* SrIrZn3 (P4/nmm): DFT-r2SCAN avg. Bader charge (Sr) 1.41 e, avg. Bader charge (Ir) -1.49 e, avg. Bader charge (Zn) 0.03 e
* Ir₄RhNi (P4/mmm, no. 123): DFT-r2SCAN avg. Bader charge (Ni) 0.28 e, avg. Bader charge (Rh) 0.08 e, avg. Bader charge (Ir) -0.09 e
* Sm2Zr2O7 (Fd-3m): DFT-r2SCAN avg. Bader charge (Sm) 2.24 e, avg. Bader charge (Zr) 2.68 e, avg. Bader charge (O) -1.41 e
* AlAuNi (I4mm, no. 107): DFT-r2SCAN avg. Bader charge (Ni) -0.88 e, avg. Bader charge (Au) -1.07 e, avg. Bader charge (Al) 1.95 e
* Mn2NiRh9 (P4/mmm): DFT-r2SCAN avg. Bader charge (Mn) 0.92 e, avg. Bader charge (Ni) 0.29 e, avg. Bader charge (Rh) -0.24 e
* InPt₃Mg₃ (R-3m, no. 166): DFT-r2SCAN avg. Bader charge (Mg) 1.60 e, avg. Bader charge (Pt) -1.79 e, avg. Bader charge (In) 0.58 e
* ZnNb₃C (Cmcm, no. 63): DFT-r2SCAN avg. Bader charge (Nb) 1.00 e, avg. Bader charge (Zn) -1.07 e, avg. Bader charge (C) -1.95 e
* Zn₅Au₆Pd (Cmmm, no. 65): DFT-r2SCAN avg. Bader charge (Pd) -0.13 e, avg. Bader charge (Au) -0.50 e, avg. Bader charge (Zn) 0.63 e